1. monoclinic Cr<sub>3</sub>OsO<sub>8</sub>H<sub>2</sub> (C2/m): DFT (r2SCAN) magnetic moment per atom 0.86 μB per atom
2. rhombohedral TiTeI (R3m): r²SCAN+rVV10 (remark: the magnetic order is undecided) magnetic moment per atom 0.00 μB per atom